With HSE06, we obtain for interstitial carbon near the interfaces of SiO2 with the two polar faces of 4H-SiC (model 3) (depth 1.9 Å into 4H-SiC measured from interface 1, the (0001) Si face of 4H-SiC facing SiO2, 1 C and 2 Si bonding partners at charge +2, 4 Si at charge -2) (remark: one site in one model; the defect moves or rebonds away from this site; its depth differs with its charge; this method missed its lab check) an isotropic C-13 hyperfine coupling of the atom with the largest spin density, charge state -1 of 58.9 MHz.